NiPdSn₄ (P4/mmm, no. 123) / r2SCAN / L* value: 85 / a* value: 0.00 / CIELAB b* (+ yellow, − blue): 4 / CIELAB chroma: 4
As₃Pd₄SnSr₂ (P4̄m2, no. 115) / r2SCAN / L* value: 78 / a* value: -2 / CIELAB b* (+ yellow, − blue): 34 / CIELAB chroma: 34
Hf₂Mg₃Ni₂ (Cmmm, no. 65) / r2SCAN / L* value: 82 / a* value: 2 / CIELAB b* (+ yellow, − blue): 4 / CIELAB chroma: 5
InNb₆Sn (Pm3̄, no. 200) / r2SCAN / L* value: 80 / a* value: 3 / CIELAB b* (+ yellow, − blue): 1 / CIELAB chroma: 3
Dy4NiGa12 (Im-3m) / r2SCAN / L* value: 84 / a* value: -1 / CIELAB b* (+ yellow, − blue): 0.00 / CIELAB chroma: 1
Cu₃InY₄ (R3̄m, no. 166) / r2SCAN / L* value: 71 / a* value: 4 / CIELAB b* (+ yellow, − blue): 2 / CIELAB chroma: 4
Mg6Rh5Sn (Immm) / r2SCAN / L* value: 84 / a* value: -1 / CIELAB b* (+ yellow, − blue): 11 / CIELAB chroma: 11
Pt2SnGe2 (C2/m) / r2SCAN / L* value: 78 / a* value: -1 / CIELAB b* (+ yellow, − blue): 1 / CIELAB chroma: 2
Ag₂AuLa₈ (C2/m, no. 12) / r2SCAN / L* value: 86 / a* value: -1 / CIELAB b* (+ yellow, − blue): 5 / CIELAB chroma: 5
InSn (Cmmm, no. 65) / r2SCAN / L* value: 94 / a* value: -1 / CIELAB b* (+ yellow, − blue): -1 / CIELAB chroma: 2
CuGaY (P6̄m2, no. 187) / r2SCAN / L* value: 79 / a* value: -4 / CIELAB b* (+ yellow, − blue): 23 / CIELAB chroma: 23
NiS₂ (R3̄m, no. 166) / r²SCAN+rVV10 / L* value: 78 / a* value: -1 / CIELAB b* (+ yellow, − blue): 6 / CIELAB chroma: 6
La₃Mg₇Pd₄ (C2/m, no. 12) / r2SCAN / L* value: 83 / a* value: 0.00 / CIELAB b* (+ yellow, − blue): 8 / CIELAB chroma: 8
LaZr5 (P-6m2) / r2SCAN / L* value: 84 / a* value: 0.00 / CIELAB b* (+ yellow, − blue): 2 / CIELAB chroma: 2
Al₅Pd₆Zr (Cmmm, no. 65) / r2SCAN / L* value: 79 / a* value: 0.00 / CIELAB b* (+ yellow, − blue): 5 / CIELAB chroma: 5
NiPtZn2 (I4/mmm) / r2SCAN / L* value: 79 / a* value: 3 / CIELAB b* (+ yellow, − blue): 0.00 / CIELAB chroma: 3
RhSrZn₂ (R3̄m, no. 166) / r2SCAN / L* value: 82 / a* value: -2 / CIELAB b* (+ yellow, − blue): 4 / CIELAB chroma: 5
Ho₄InRh (F4̄3m, no. 216) / r2SCAN / L* value: 75 / a* value: -1 / CIELAB b* (+ yellow, − blue): -7 / CIELAB chroma: 7
Al₂Ge₂Tb (P3̄m1, no. 164) / r2SCAN / L* value: 72 / a* value: 0.00 / CIELAB b* (+ yellow, − blue): -2 / CIELAB chroma: 2
BiIn₂Pd₈ (C2/m, no. 12) / r2SCAN / L* value: 80 / a* value: 1 / CIELAB b* (+ yellow, − blue): 4 / CIELAB chroma: 4
CaCu₃Ni₄O₁₂ (Im3̄, no. 204) / r²SCAN+U / L* value: 62 / a* value: 10 / CIELAB b* (+ yellow, − blue): -5 / CIELAB chroma: 12
MgNd₂Ni₂ (P4/mbm, no. 127) / r2SCAN / L* value: 82 / a* value: 0.00 / CIELAB b* (+ yellow, − blue): 0.00 / CIELAB chroma: 0.00
AlN₈Ti₇ (Fm3̄m, no. 225) / r2SCAN / L* value: 83 / a* value: 0.00 / CIELAB b* (+ yellow, − blue): 58 / CIELAB chroma: 58
Nb5Ru10AlB4 (P4/m) / r2SCAN / L* value: 80 / a* value: -1 / CIELAB b* (+ yellow, − blue): 0.00 / CIELAB chroma: 1